According to r2SCAN meta-GGA, As2Te2Se (Cm, No. 8) has an average volume per atom of 36.1 Å³ per atom.

At the r2SCAN meta-GGA level, γ-TiFeH2 (Cmmm, No. 65) shows a theoretical density of 5.72 g/cm^3, a formation energy ΔEcp relative to the most competing phases of 161 meV per atom, a cohesive energy of the solid of 3.75 eV per atom and a total DOS at the Fermi energy of 0.39 per eV per atom. As measured, TiFeH2 (phase not stated) has a density of 5.47 g/cm³.

According to r2SCAN meta-GGA, Ho2Th2SiSe3 (P4/mmm, No. 123) has a shear modulus of elasticity of 46 GPa and a Young's modulus E of 118 GPa.

According to HSE06 hybrid DFT, Cs2NaAuF6 (I4/mmm, No. 139) has a calculated band gap of 3.25 eV.